{"formula": "hexagonal Ba5AuSb3(10-11) surface", "sg": "P63/mcm", "xc": "DFT-r2SCAN", "γ_surf [J/m2]": 0.5}
{"formula": "rhombohedral La3Au4", "sg": "R-3", "xc": "DFT-r2SCAN", "mean atomic volume [Å³ per atom]": 26}